Simulation summary

1. a-InGaZnO (In:Ga:Zn = 3:1:1), O atom (bonded to 4 In; 3.67 Å from the defect) at an O vacancy holding one H (charge +1; as H on metal; the missing O was bonded to 2 In, 1 Ga and 1 Zn; nearest metals Ga at 1.9 Å, In at 2.4 Å, In at 2.5 Å, Zn at 2.6 Å and In at 3.4 Å): HSE06 on r2SCAN geometries (remark: such values missed their lab check; a learned potential made the glass) NQCC C_Q for ¹⁷O -3.15 MHz
2. amorphous InGaZnO4 of low density (4.75 g/cm³), O atom (bonded to 1 In and 2 Ga at 1.86 to 2.23 Å), defect-free, quenched sample 3: r2SCAN (remark: such values missed their lab check; a learned potential made the glass) NQCC C_Q for ¹⁷O 5.74 MHz, η (EFG) 0.21
3. a-InZnO (In:Zn = 1:5), O atom (bonded to 1 In and 3 Zn; 3.13 Å from the defect) at an O vacancy holding one H (charge -1; as H on metal; the missing O was bonded to 4 Zn; nearest metals Zn at 1.8 Å, Zn at 1.9 Å, Zn at 2.1 Å, Zn at 2.7 Å and Zn at 3.1 Å): LAK on r2SCAN geometries (remark: such values missed their lab check; a learned potential made the glass; it may ionize in a larger cell; metals trap two of the electrons, and in HSE06 such forms are almost never as stable as charge +1) NQCC C_Q for ¹⁷O -1.72 MHz
4. a-InGaO (In:Ga = 1:2), O atom (bonded to 2 In and 2 Ga; to 1 In and 2 Ga without the defect; 3.17 Å from the defect) at an O vacancy holding one H (charge -1; as H on metal; the missing O was bonded to 4 Ga; nearest metals Ga at 1.7 Å, Ga at 2.0 Å, Ga at 2.2 Å, Ga at 2.2 Å and Ga at 3.3 Å): HSE06 on r2SCAN geometries (remark: such values missed their lab check; a learned potential made the glass; it may ionize in a larger cell; metals trap two of the electrons, and in HSE06 such forms are almost never as stable as charge +1) NQCC C_Q for ¹⁷O 4.38 MHz
5. a-InGaO (In:Ga = 3:1), O atom (bonded to 2 In and 1 Ga; 2.92 Å from the defect) at an O vacancy holding one H (charge +1; as H on metal; the missing O was bonded to 2 In and 2 Ga; nearest metals Ga at 2.0 Å, In at 2.1 Å, Ga at 2.3 Å, In at 2.7 Å and Ga at 3.3 Å): LAK on r2SCAN geometries (remark: such values missed their lab check; a learned potential made the glass) NQCC C_Q for ¹⁷O 5.43 MHz
6. a-InGaZnO (In:Ga:Zn = 1:1:2), O atom (of a hydroxyl; neighbours Zn at 1.97 Å (which has 6 O), Ga at 2.17 Å (5 O), In at 2.22 Å (5 O); H at 1.000 Å; 1.0 Å from the defect) at interstitial H (charge -1; as a hydroxyl; nearest metals Zn at 2.5 Å, Zn at 2.5 Å, Zn at 2.6 Å, Ga at 2.7 Å and In at 2.8 Å): HSE06 on r2SCAN geometries (remark: such values missed their lab check; a learned potential made the glass; metals trap two of the electrons, and in HSE06 such forms are almost never as stable as charge +1; includes a lasting rearrangement of the glass) NQCC C_Q for ¹⁷O -4.62 MHz, η (EFG) 0.55
7. a-InZnO (In:Zn = 1:3), O atom (bonded to 1 In and 3 Zn; 2.49 Å from the defect) at interstitial H (charge -1; as H on metal; nearest metals Zn at 1.6 Å, Zn at 1.8 Å, In at 2.2 Å, Zn at 2.6 Å and Zn at 3.4 Å): r2SCAN (remark: such values missed their lab check; a learned potential made the glass; usually not the lowest form at this charge; includes a lasting rearrangement of the glass) NQCC C_Q for ¹⁷O 2.78 MHz, η (EFG) 0.69
8. amorphous In-Ga-Zn oxide (In:Ga:Zn = 2:2:1), O atom (bonded to 2 Ga and 1 Zn; 3.75 Å from the defect) at interstitial H (charge -1; as H on metal; nearest metals Zn at 1.9 Å, In at 1.9 Å, In at 2.1 Å, In at 3.2 Å and In at 3.3 Å): HSE06 on r2SCAN geometries (remark: such values missed their lab check; a learned potential made the glass; usually not the lowest form at this charge) NQCC C_Q for ¹⁷O 6.26 MHz
9. a-InGaZnO (In:Ga:Zn = 2:3:1), O atom (bonded to 2 Ga and 2 Zn; 3.46 Å from the defect) at an O vacancy holding one H (charge -1; as H on metal; the missing O was bonded to 1 In, 2 Ga and 1 Zn; nearest metals Zn at 1.5 Å, Ga at 1.8 Å, Ga at 2.1 Å, Zn at 2.6 Å and In at 3.6 Å): HSE06 on r2SCAN geometries (remark: such values missed their lab check; a learned potential made the glass; metals trap two of the electrons, and in HSE06 such forms are almost never as stable as charge +1) NQCC C_Q for ¹⁷O -3.34 MHz
10. amorphous In-Ga-Zn oxide (In:Ga:Zn = 4:1:1), O atom (bonded to 3 In; 3.76 Å from the defect) at interstitial H (charge -1; as H on metal; nearest metals Zn at 1.7 Å, Ga at 1.7 Å, Zn at 2.3 Å, Zn at 2.7 Å and Ga at 3.1 Å): r2SCAN (remark: such values missed their lab check; a learned potential made the glass; usually not the lowest form at this charge) NQCC C_Q for ¹⁷O 4.07 MHz, η (EFG) 0.76
11. a-InGaZnO (In:Ga:Zn = 2:1:2), O atom (bonded to 2 In, 1 Ga and 1 Zn at 1.82 to 2.40 Å), pristine, quenched model 1: HSE06 on r2SCAN geometries (remark: such values missed their lab check; a learned potential made the glass) NQCC C_Q for ¹⁷O 3.49 MHz
12. amorphous Ga2O3, O atom (bonded to 3 Ga; 3.21 Å from the defect) at an O vacancy (charge 0; the missing O was bonded to 3 Ga; nearest metals Ga at 1.5 Å, Ga at 1.6 Å, Ga at 2.5 Å, Ga at 3.3 Å and Ga at 3.3 Å): HSE06 on r2SCAN geometries (remark: such values missed their lab check; a learned potential made the glass) NQCC C_Q for ¹⁷O 4.08 MHz